Calculated properties

Task: estimate the r²SCAN result for intermetallic BaRuGa3 [Pm-3m].
Answer: volume-normalised absorption cross-section of a small spherical particle in water over 400–700 nm 9.6 μm²/μm³ and volume-normalised absorption cross-section of a small spherical particle in water over 700–1350 nm 3.9 μm²/μm³

Q: What does r²SCAN give for intermetallic Y3In [Immm]?
A: The volume-normalised absorption cross-section of a small spherical particle in water over 400–700 nm is 18 μm²/μm³ and the volume-normalised absorption cross-section of a small spherical particle in water over 700–1350 nm is 7.2 μm²/μm³.

Task: estimate the r²SCAN result for V2Os3Si2 [R3m].
Answer: volume-normalised absorption cross-section of a small spherical particle in water over 400–700 nm 5.9 μm²/μm³ and volume-normalised absorption cross-section of a small spherical particle in water over 700–1350 nm 1.4 μm²/μm³

Task: estimate the r²SCAN result for intermetallic La2Pt3InAl4 [P-4m2].
Answer: volume-normalised absorption cross-section of a small spherical particle in water over 400–700 nm 22 μm²/μm³ and volume-normalised absorption cross-section of a small spherical particle in water over 700–1350 nm 5.9 μm²/μm³